Calculated properties

| formula | symmetry | case | method | remark | result |
|---|---|---|---|---|---|
| orthorhombic intermetallic Ta2ZnAl | Amm2 | under biaxial strain of +2% in the (001) plane | BEEF-vdW | - | calculated band gap E_g 0.00 eV |
| L12 ZrRh3 | Pm-3m | - | WC | - | N(E) within ~0.2 eV of E_F 0.883 states/eV per atom; average Fermi velocity 4.384 10⁵ m/s |
| tetragonal MgHg4Se4Te | I-4m2 | under biaxial strain of +2.4% in the (001) plane | DFT (PBEsol) | - | volume 29.6 A^3/atom |
| tetragonal ThNBr | P4/nmm | under biaxial strain of -1% in the (001) plane | DFT (PBEsol) | doubtful: it relaxed to a cell whose proportions differ from the given one's by over 8% | calculated minimum direct band gap 2.478 eV |
| orthorhombic ordered ZrTe0.5Se0.5 | Imma | - | r²SCAN+D3(BJ)-ATM | - | N(E) within ~0.4 eV of E_F 0.564 states/eV per atom; mixing energy relative to ZrTe and ZrSe in the P4/nmm structure 25.04 meV atom⁻¹ |
| tetragonal In4NPAs2 | I-4 | - | GFN1-xTB (tight binding) | - | bulk modulus 60 GPa |
| rhombohedral CaNi4O8 (calcium nickel oxide) | R-3m | ε_[0001] = -1.5%, uniaxial | DFT (PBEsol) | - | total magnetic moment per atom 0.14 μB/atom |
| tetragonal intermetallic V2RuNiSn2 | I-42d | - | DFT (PBEsol) | - | calculated minimum direct band gap 0.210 eV |
| Al2NP | P-4m2 | - | DSH | - | calculated band gap E_g 2.35 eV |
| hexagonal Cs3AgTe (cesium silver telluride) | P6_3/m | ε_[0001] = -1.5%, uniaxial | r²SCAN-L | - | volume 48.6 A^3/atom |
| HfSi7 | Fm-3m | - | hybrid DFT (HSE06) | - | bulk modulus 109 GPa |
| trigonal CdZrSeO6 | P312 | - | LDA+U | without LO-TO splitting | highest phonon wavenumber at q = 0 (without LO–TO splitting) 686 cm⁻¹ |